Calculated properties

## VLaN$_{2}$(10$\bar{1}$0) (space group P3$_{1}$21), 6.4 Å thick
r²SCAN results
calculated band gap: 0.00 eV

## HfSe2, Te substituting for Se in a sheet, 1 in 32
vdW-DF3-opt1 results
electron affinity: 5.10 eV

## Ni$_{2}$ZrSi$_{2}$ (space group I4/mmm), $\mathrm{In_{Ni}}$ defect, sublattice concentration 1/10
HSE06 results
density of states within about 0.4 eV of the Fermi level: 0.316 states/eV per atom

## In3Se2 (space group C2/m)
PBEsol results
density of states within about 0.4 eV of the Fermi level: 0.304 states/eV per atom